Computed values

ordered In0.8Al0.2P0.8As0.2 (Imm2) / BEEF-vdW / electron effective mass: 0.07 m_e
CsBa2TaO5 (Immm) / PBEsol / electron effective mass: 0.96 m_e
NaCd2GaO4 (I-42m) / r²SCAN+rVV10 (remark: doubtful: it relaxed to a cell whose proportions differ from the given one's by over 8%) / electron effective mass: 0.23 m_e
CdZnGa4O8 (R3m) / r²SCAN / electron effective mass: 0.24 m_e
LuAlBr2Cl4 (P1) / rVV10 / electron effective mass: 0.67 m_e
HfZrN2Se (C2/m) / PBEsol / electron effective mass: 0.41 m_e
HgGaAlSe4 (I-4) / r²SCAN / electron effective mass: 0.18 m_e
Rb4H3I (Pm-3m) / mTASK / electron effective mass: 1.12 m_e
Cs3BS2O (Pm) / r²SCAN+D3(BJ) / electron effective mass: 0.74 m_e
KCu3SSe (P3m1) / r²SCAN+SOC / electron effective mass: 0.38 m_e
RbYIn2F6 (R3) / PBEsol / electron effective mass: 0.58 m_e
LuScAs2O8 (I-4m2) / r²SCAN / electron effective mass: 0.52 m_e